Calculated properties

At the PBE+D3(BJ) level, MoSSe (space group P3m1) shows a formation energy of -0.83 eV/atom.
According to r²SCAN, Fe7Ru (space group P-6m2) (remark: doubtful: a missing or small moment may come from starting with too little spin, or none) has a formation energy of 0.60 eV/atom.
At the MACE-MPA-0 (machine-learned potential) level, VReSe4 (space group P-6m2) (remark: doubtful: it includes the strain energy of another functional's geometry) shows a formation energy of -0.36 eV/atom.
At the LDA level, the magnesium zinc fluoride MgZnF₄ (space group Cmmm) shows a formation energy of -3.37 eV/atom.
At the BLYP level, LaYAl2O6 (space group P4/mmm) (remark: doubtful: it includes the strain energy of another functional's geometry) shows a formation energy of -3.34 eV/atom.
At the PBEsol+D3 level, a sheet of Bi2Te3 shows a formation energy of -0.12 eV/atom.
According to PET-OMat-S (machine-learned potential), Ge₅Si₄Sn (space group Imm2) has a formation energy of 0.05 eV/atom.
According to MACE-MPA-0 (machine-learned potential), Pd6GeSi2 (space group P-62m) has a formation energy of -0.62 eV/atom.
At the PET-OMAD-S+D3(BJ) (machine-learned potential) level, Ga₄SSe₂Te (space group P3m1) (P3m1 ordering, 12% unlike pairs) shows a formation energy of -0.47 eV/atom.
According to r²SCAN, GeSiO4 (space group F-43m) has a formation energy of -2.30 eV/atom.
According to PBE+D4, the cesium lanthanum aluminum arsenide CsLaAl₂As₂ (space group Pm) has a formation energy of -0.41 eV/atom.
According to LDA, the lead germanide PbGe (space group I-4m2) has a formation energy of 0.26 eV/atom.
According to rev-vdW-DF2, AlB₃N₂P₂ (space group P-6m2) has a formation energy of -0.13 eV/atom.
At the PBE level, O₄PbSi (space group I4₁md) shows a formation energy of -1.52 eV/atom.
According to LDA, MoS₂Se₂W (space group P-6m2) (remark: doubtful: it includes the strain energy of another functional's geometry) has a formation energy of -0.83 eV/atom.
According to MACE-MPA-0 (machine-learned potential), 6H-carborundum (space group P6₃mc) (remark: doubtful: it includes the strain energy of another functional's geometry) has a formation energy of -0.28 eV/atom. As measured, SiC (P63mc) has a formation enthalpy of -65.2 kJ/mol (6H, 298 K).